Calculated properties

crystal	space group	case	theory	remark	result
GaP	F-43m	recoiling Ga atom, bonded to 4 P, 144-atom cell at 0 K, kicked along [0.34 0.92 -1], 49° from pointing at a bonded neighbour, on a line that passes 1.0 Å from the Ga atom 3.7 Å ahead, one trajectory after a recoil of 11.9 eV	r2SCAN molecular dynamics	-	excess potential energy over the defect-free crystal at t = 6.95 fs 0.68 eV; excess potential energy over the defect-free crystal at t = 8.97 fs 1.04 eV; excess potential energy over the defect-free crystal at t = 13.13 fs 1.81 eV; excess potential energy over the defect-free crystal at t = 17.47 fs 2.42 eV; excess potential energy over the defect-free crystal at t = 26.79 fs 3.30 eV; excess potential energy over the defect-free crystal at t = 39.83 fs 5.34 eV
InGaZnO4 (IGZO)	-	oxygen recoil atom, layered, Ga/Zn-ordered structure, axes b < a < c, bonded to 3 In and 1 Zn, 182-atom cell at 0 K, kicked along [-0.74 1 -0.52], 51° from pointing at a bonded neighbour, on a line that passes 0.7 Å from the Ga atom 3.8 Å ahead, one trajectory after a recoil of 17.2 eV	PBEsol on r2SCAN geometries	not checked against measurements; may be off, as a trajectory didn't conserve energy well; may depend on the k-points and the cell's size	trajectory's peak potential energy above that of the defect-free crystal 10.78 eV